Computed values

Task: estimate the PBEsol on r2SCAN+rVV10 geometries result for a substrate-free ZrO2 film with a thickness of 8 cation layers, cut parallel to the (011) plane of the polar Pca21 crystal (polar axis c, with 1 × (O added as a peroxide) on each face per 38 Å² cell, faces named by its polarization as cut) (remark: not checked against measurements; the film left that phase as it relaxed, and what it became depends on the search; rough, as the bare film leaves this phase).
Answer: oxygen adsorption energy E_ads per adatom in the peroxo configuration, with respect to the clean film and O2 (exothermic if negative) 0.039 eV

Task: estimate the one-shot HSE06 on r2SCAN+rVV10 orbitals and geometries result for a free-standing (001) film of 8 cation layers cut from polar orthorhombic (Pca21) Hf0.5Zr0.5O2 (polar axis c, Hf and Zr in alternate planes, 1×2 cell, with 1 × (O²⁻ added on the positive face and O²⁻ taken off on the negative face) per 53 Å² cell) (remark: not checked against measurements; rough, as the bare film leaves this phase).
Answer: formation energy per surface charge pair, referenced to the bare film (negative values are favorable) 2.421 eV

Q: What does one-shot HSE06 on r2SCAN+rVV10 orbitals and geometries give for a free-standing (011) film of 8 cation layers cut from polar orthorhombic (Pca21) HfO2 (polar axis c, with 3 HF taken up on each face per 37 Å² cell) (remark: not checked against measurements; includes the effect of the field from its faces' net charge; rough, as the bare film leaves this phase)?
A: The E_ads per HF on the clean slab (negative if exothermic) is -1.556 eV.